Computed values

According to rev-vdW-DF2, the reaction Ru(cymene)(tmm)* + O* → Ru(CH2C(CH)CH2)(cymene)* + OH* on Ru(0001) precovered with 5.0 O per nm² (1.59 nm² cell, cymene: p-cymene, tmm: trimethylenemethane) (remark: this method missed its lab check on clean surfaces' barriers; the clean surface's cell may differ in width) has a TS energy shift, covered minus clean surface, gas-referenced of 0.46 eV.